First-principles data

| Crystal | Space group | Functional | Bulk modulus B [GPa] |
|---|---|---|---|
| monoclinic H1 Lu1 O1 S1 | P21/m | SevenNet-l3i5 (machine-learned potential) | 68 |
| Hf3ZrSe8 | R-3m | rev-vdW-DF2 | 33 |
| YSiO | R-3m | PBEsol | 113 |
| monoclinic Hg1 Se4 Zn3 | Cm | MACE-MPA-0 (machine-learned potential) | 51 |
| monoclinic C5 Ta2 W1 Zr2 | C2/m | PET-MAD-S 1.6 (machine-learned potential) | 252 |
| tetragonal Al1 Mg1 Pd2 | P4/mmm | PBEsol | 138 |
| tetragonal Ca1 Si3 Zn4 | P4/mmm | HSE06 | 74 |
| hexagonal Ga3 Ir1 Y2 | P63/mmc | MACE-MPA-0 (machine-learned potential) | 105 |
| orthorhombic Ca1 Ga2 Sn1 | Pnma | PBEsol | 44 |
| orthorhombic Ir1 Sc1 Ti1 | Pnma | MACE-MPA-0 (machine-learned potential) | 128 |
| TiPdCuIn | F-43m | PBEsol | 150 |
| Mg3AuAg2 | P4/mmm | PBEsol | 79 |
| orthorhombic Ni3 Y2 | Cmce | PET-OMat-S (machine-learned potential) | 98 |
| tetragonal Al6 Ni2 Pt1 Rh3 | I4mm | r²SCAN | 199 |
| monoclinic Br3 Cl1 Cs1 H2 Rb1 | C2 | r²SCAN | 12 |
| tetragonal Ge1 Hf2 O8 Si1 | I-4m2 | HSE06 | 233 |